DFT results

A Nb atom (in Cl3Nb; bonded to 3 Cl, and to 2 Ru and 2 Al of the surface) of reacted NbCl5 (split into Cl3Nb (on Al and Ru) and 2 × Cl (on Al and Ru)) on clean (110)-oriented RuAl surface (θ = 1.00 nm⁻²) was studied in r²SCAN ΔSCF on r²SCAN+rVV10 geometries (remark: not checked against measurements; other products may be lower; less sure for a transition metal in a compound), where its XPS chemical shift of Nb 3d5/2 vs. Nb bonded to 5 Cl in NbCl5(g) (adsorbate-free surface work function added) equals -5.44 eV, its initial-state Nb 3d5/2 CLS vs Nb bonded to 5 Cl in NbCl5(g), after adding Φ of the adsorbate-free surface equals -2.38 eV and its relaxation contribution to the Nb 3d5/2 chemical shift relative to Nb bonded to 5 Cl in the free NbCl5 molecule, after addition of the adsorbate-free substrate's work function equals -3.06 eV. A Nb atom (bonded to 5 Cl, and to 3 Rh of the surface) of intact adsorbed NbCl5 on clean Rh(111) (θ = 1.01 nm⁻²) was studied in r²SCAN ΔSCF on r²SCAN+rVV10 geometries (remark: not checked against measurements; at best metastable, as a reacted form is lower; less sure for a transition metal in a compound), where its XPS chemical shift of Nb 3d5/2 vs. Nb bonded to 5 Cl in NbCl5(g) (adsorbate-free surface work function added) equals -4.95 eV, its initial-state Nb 3d5/2 CLS vs Nb bonded to 5 Cl in NbCl5(g), after adding Φ of the adsorbate-free surface equals -1.52 eV and its relaxation contribution to the Nb 3d5/2 chemical shift relative to Nb bonded to 5 Cl in the free NbCl5 molecule, after addition of the adsorbate-free substrate's work function equals -3.43 eV. Within PBEsol ΔSCF on r²SCAN+rVV10 geometries, a Nb atom (bonded to 5 Cl, and to 3 Ru of the surface) of intact adsorbed NbCl5 on clean Ru(0001) (θ = 0.99 nm⁻²) (remark: not checked against measurements; less sure for a transition metal in a compound) is found to have a XPS chemical shift of Nb 3d5/2 vs. Nb bonded to 5 Cl in NbCl5(g) (adsorbate-free surface work function added) of -4.84 eV. Within RPBE ΔSCF on r²SCAN+rVV10 geometries, a Nb atom (bonded to 5 O) of gaseous pentaethoxoniobium (Nb(OEt)5) (molecule in vacuo) (remark: its lab check passed, but lacked some of these elements; less sure for a transition metal in a compound) is found to have a Nb 3d5/2 binding energy shift relative to Nb bonded to 5 Cl in gas-phase NbCl5 of -2.55 eV. Within PBEsol ΔSCF on r²SCAN+rVV10 geometries, a Nb atom (in Cl2Nb; bonded to 2 Cl, and to 3 Si of the surface) of reacted NbCl5 (split into Cl2Nb (on Si) and 3 × Cl (on Si)) on pristine p(2×2)-reconstructed Si(100) with buckled dimers (θ = 0.85 nm⁻²) (remark: not checked against measurements; other products may be lower; less sure, as electrons probably drifted into a level that the hole pulls down; less sure for a transition metal in a compound) is found to have a Nb 3d5/2 binding energy shift relative to Nb bonded to 5 Cl in gas-phase NbCl5 of -4.91 eV.